Q: What does PBEsol give for rhombohedral Tl3SbSe3 in R3m?
A: The θ_D from elastic constants is 114.8 K.

Task: estimate the HSE06 result for orthorhombic Ti2NbAl5 in Pmmm.
Answer: θ_D from elastic constants 603.6 K

Q: What does PBEsol give for trigonal Ba3SrTa2S9 in P-3m1?
A: The θ_D from elastic constants is 240.1 K.

Q: What does vdW-DF3-opt2 give for trigonal SrCd2F6 in P-31m?
A: The θ_D from elastic constants is 258.6 K.

Task: estimate the SG4 result for Sc2AlGa in P4/mmm.
Answer: θ_D from elastic constants 384.7 K

Q: What does PET-OMAD-S (machine-learned potential) give for orthorhombic ordered Mg0.5Zn0.5La2N2 in Cmmm?
A: The θ_D from elastic constants is 297.1 K.

Q: What does vdW-DF give for K2NaI3 in Immm?
A: The θ_D from elastic constants is 149.7 K.

Q: What does HISS give for Cu3Ag in P-6m2?
A: The θ_D from elastic constants is 279.8 K.

Q: What does PBEsol give for trigonal Ba2Au in P-3m1?
A: The θ_D from elastic constants is 97.26 K.

Q: What does PBEsol give for orthorhombic Sc2Ni2Ga in Immm?
A: The θ_D from elastic constants is 360.6 K.

Task: estimate the PET-OMAD-S (machine-learned potential) result for orthorhombic ordered In0.2Al0.8As0.8Sb0.2 in Imm2.
Answer: θ_D from elastic constants 304.6 K

Task: estimate the PET-MAD-S 1.6 (machine-learned potential) result for RbCdIrI4Cl2 in C2.
Answer: θ_D from elastic constants 108.2 K